Simulation summary

compound; space group; system; functional; ionization potential (IP) [eV]; experiment
rock salt TlI; -; (001) surface, 3.6 Å film; revPBE; 5.33; TlI (Cmcm): ionisation energy = 5.6 eV (photoelectric emission)
Mg₂SSe; R-3m, #166; (11-20) surface, 3.8 Å film; PBEsol; 5.36; -
Cs2TeCl6; Fm-3m; (111) surface, 17.4 Å film; PBE; 5.92; -
GaBP2; R3m; (11-20) surface, 7.1 Å film; LDA; 5.58; -